Computed values

- PdNi2BiIn6 (Pm): r2SCAN average nearest-neighbor distance at the 11-coordinate Bi site 3.549 Å